Simulation summary

Calculations on a (11-20) slab of rhombohedral ClF6K (space group R-3) (thickness t = 7.5 Å) with TASK yield an EA of 4.72 eV.
Calculations on a neutral Mg vacancy (site 1 of 2) in monoclinic ordered Mg0.5Zn0.5Se0.75Te0.25 (space group Cm) (32 atoms/cell) with DFT-LDA (remark: doubtful: the moment doesn't fit the electron count, so bands are partly filled on this k-mesh) yield a M_tot per cell of 1.183 μ_B and a largest on-site spin moment of 0.520 μ_B.
Calculations on tetragonal N5TaY4 (space group I4) with PET-OMat-S (machine-learned potential) yield a volume of 13.8 A^3/atom.
Calculations on tetragonal FePd4Pt4 (space group I4/mmm) with GGA-PBEsol yield a formation enthalpy of -0.10 eV atom⁻¹.